Simulation summary

- Li4MnNb2WO12 [P1]: r2SCAN+U net moment 0.00 μB/atom
- Ca2MgZn2 [C2/c]: r2SCAN mean Bader basin volume (Ca) 16.6 Å³, mean Bader basin volume (Mg) 17.0 Å³, mean Bader basin volume (Zn) 37.7 Å³
- Ba6As2P [P21/c]: r2SCAN+rVV10 electrons per atom (filled shells, P 3p) 5.0, band centre from the Fermi level (filled shells, P 3p) -1.98 eV
- AmCl3 [P63/m]: r2SCAN nearest neighbours (Am–Cl) 2.89 Å
- YbIn3 [Pm-3m]: r2SCAN plasma frequency 5.51 eV, rms Fermi velocity 8.65 ×10⁵ m/s, resistivity times mean free path 14.2 ×10⁻¹⁶ Ω m²
- EuAcS2 [P4/mmm]: r2SCAN+rVV10 states at Fermi level with spin-orbit coupling 0.33 per eV per atom
- Y3PN5 [I4/mcm]: r2SCAN interband ε2 (0.5 eV) 8.6, interband ε2 (0.75 eV) 8.2, interband ε2 (1 eV) 4.6, interband ε2 (1.25 eV) 1.8, interband ε2 (1.5 eV) 1.5, interband ε2 (2 eV) 0.85
- Cs3Pm2BiSe6 [C2/m]: r2SCAN+rVV10 shifted to the HSE06 gap (remark: 4f levels left out) onset of direct absorption at 1 per μm 3.27 eV, calculated onset above band gap 0.33 eV, onset of direct absorption at 10 per μm 3.45 eV, direct absorption at 589 nm 0.00 per μm, efficiency of an ideal solar cell 0.5 μm thick by direct absorption 2.2 %
- ZrNiPdZn [F-43m]: r2SCAN nearest neighbours (Ni–Zn) 2.70 Å, nearest neighbours (Zr–Ni) 2.70 Å, nearest neighbours (Zr–Pd) 2.70 Å
- Y2TaNi9 [P4/mmm]: r2SCAN volume 13.3 Å³/atom
- Y3Bi2Se [Immm]: r2SCAN+rVV10 energy of formation -1.42 eV/atom
- CsGaHP3O10 [C2]: HSE06 calculated band gap 6.88 eV
- CsCl-type GdAg [Pm-3m]: r2SCAN permittivity at 633 nm (ε1) -4.1, permittivity at 633 nm (ε2) 8.1
- Ba2YFe3O8 [P4/mmm]: HSE06 sizes of the largest moments within atomic spheres (Fe) 3.91 μB, sizes of the largest moments within atomic spheres (O) 0.18 μB; vs experimental value: ordered moment 3.8 μB (for Fe, 10 K, neutron diffraction)
- Sr3IrN3 [P63/m]: r2SCAN quadrupole coupling size (N) 1.77 MHz, highest NQR line (N) 1.41 MHz
- Ba4BiPBr2 [P2/m]: r2SCAN+rVV10 shifted to the HSE06 gap refractive index at 589 nm (along b) 2.61, refractive index at 589 nm (at 5° from a) 2.81, refractive index at 589 nm (nearly perpendicular to the ab plane) 2.92
- Mn3Co [Immm]: r2SCAN interband ε2 (3 eV) 18, interband ε2 (5 eV) 8.5
- YRh4Zn8 [I4/mmm]: r2SCAN electrons per atom (filled shells, Y 4d) 2.4, band centre from the Fermi level (filled shells, Y 4d) -2.80 eV, electrons per atom (filled shells, Rh 4d) 8.7, band centre from the Fermi level (filled shells, Rh 4d) -2.46 eV, electrons per atom (filled shells, Zn 3d) 10, band centre from the Fermi level (filled shells, Zn 3d) -7.41 eV
- NiCuZn2 [Cmmm]: r2SCAN mean Bader charge (Ni) -0.26 e, mean Bader charge (Cu) -0.13 e, mean Bader charge (Zn) 0.20 e
- La2AuGa [P4/mmm]: r2SCAN plasma frequency 4.23 eV, rms Fermi velocity 4.99 ×10⁵ m/s, resistivity times mean free path 15.0 ×10⁻¹⁶ Ω m², lowest plasma frequency 4.14 eV, highest plasma frequency 4.27 eV, resistivity times mean free path along best axis 14.7 ×10⁻¹⁶ Ω m²
- CsBaMoF6 [Imma]: r2SCAN+U distance to the next valence band of its spin 0.00 eV, distance to the valence top of the other spin 2.27 eV
- Pt3Sn2Ge2 [C2/m]: r2SCAN reflectance (450 nm) 61 %, reflectance (550 nm) 61 %, reflectance (633 nm) 64 %, reflectance (650 nm) 65 %
- LiTl3Te2S6 [C2/m]: r2SCAN mean electron mass 0.17 m_e
- LiInGa2F8 [P-3]: r2SCAN mean electron mass 0.70 m_e